Simulation summary

According to Meep, on r2SCAN with the gap of G₀W₀@r2SCAN, Cs4PrDy2BiSeS7 in Cm (gap: G0W0, wavelength: 193, period: 100, width: 30, height: 150) has a wire-grid extinction ratio at 193 nm of 27.5 dB and a wire-grid transmittance at 193 nm of 28 %. At the r²SCAN level, monoclinic La2FeRhO6 in P2_1/c shows a largest atomic moment of 3.78 μB, a magnetisation of 0.00 T and a lead of parallel spins over the best other order of -28 meV per magnetic atom. According to Boltzmann equation in r2SCAN, orthorhombic TlGeTaO5 in Pna2_1 (temperature: 300) has a mean width of the phonons, as a share of their frequency, in r2SCAN at 300 K of 3.8 % and a share of the lattice thermal conductivity that is tunnelling between modes at 300 K by the Boltzmann equation in r2SCAN of 62.20 %. According to r²SCAN, Y5RhAu9 in I4 has a net magnetic moment of 0.00 μB per atom. At the r²SCAN level, LuCuAl4 in I4/mmm shows a resistivity at 300 K of 8.9 μΩ cm. At the r²SCAN level, rhombohedral Ti7Cd3C4 in R-3m shows a net magnetic moment of 0.00 μB per atom. At the HSE06 level, cubic K3In3Ge12Si8 in Pm-3n shows a calculated least direct gap of 1.16 eV. At the r2SCAN+rVV10 level, rhombohedral lead metastannate in R3c shows a net magnetic moment of 0.00 μB per atom. According to linear response in r2SCAN, tetragonal Ra4Hg2SnBi in P4/mmm has an electron-phonon coupling λ in r2SCAN of 0.46. According to r2SCAN+rVV10, a (0001) slab of rhombohedral La4Ru2Cl in R-3m has a work function of 2.61 eV. According to r2SCAN+rVV10, orthorhombic LiSiB6 in Imma has a volume of 8.9 Å³ per atom. According to r²SCAN, BaAu2O2 in I4/mmm has a density of 5.85 g/cm³, an energy above competing phases of 161 meV/atom and a cohesive energy of 4.07 eV/atom. At the HSE06 level, trigonal lanthanum oxytelluride in P-3m1 shows a net magnetic moment of 0.00 μB per atom. At the a thermal average over PBEsol's bands (fitted to HSE06's) level, tetragonal BeSi5C4N2 in P-4m2 (carriers: electrons) shows an electrons' conductivity mass on HSE06's bands of 0.335 mₑ. According to r2SCAN+U, Ag4Mn3O8 in R32 has a bulk modulus of 121 GPa. At the a photodiode's simulation (drift-diffusion, with HSE06's gap and carriers and r2SCAN's spectrum) level, In2Al3BiSb4 in R3m (wavelength: 980, thickness: 1000, diameter: 20, bias: 1, gap: HSE06, bands: hse06) shows a photodiode bandwidth of 44.35 GHz, a quantum efficiency at 980 nm of 76 %, a bandwidth-efficiency product of 33.53 GHz and a saturation current density of 4205.2 A/cm². According to r2SCAN+U, orthorhombic Mn2FeO3 in Cmcm has a net magnetic moment of 0.00 μB per atom. At the r²SCAN level, trigonal AlSi2C2N in P3m1 shows a density of 3.23 g/cm³, an energy above competing phases of 36 meV/atom and a cohesive energy of 6.20 eV/atom. According to r²SCAN, a (100) slab of monoclinic Sr2Al in C2/m has a surface energy of 0.31 J/m². At the r2SCAN+rVV10 level, a (110) slab of tetragonal lithium thiogallate in I-42d shows an ionization potential of 6.56 eV. At the r²SCAN level, WReB8 in P-6m2 shows a density of 9.33 g/cm³, an energy above competing phases of 43 meV/atom, a cohesive energy of 6.72 eV/atom and a states at Fermi level of 0.15 per eV per atom. According to r²SCAN, tetragonal CuBeSe2 in P-4m2 has a shear modulus of 29 GPa and a Young's modulus of 77 GPa. According to r²SCAN, Mg3Zr9C2N10 in P-3m1 has a volume of 11.9 Å³ per atom. At the r2SCAN+U, with HSE06's ε∞ level, tetragonal TiTa2O6 in P4_2/mnm shows a highest vibration at Γ, with the longitudinal shift of 816 cm⁻¹ and a largest principal refractive index of 3.36.